Crystal & Space group & System & Functional & Energy relative to the unstrained cell [meV/atom] & Mean in-plane stress, positive in tension [GPa] \\
\hline
SnPbCl$_4$ & R$\bar{3}$m & -3.6% equibiaxial strain in (11$\bar{2}$0), other strain components zero & MACE-MPA-0 (machine-learned potential) & 22.84 & -3.958 \\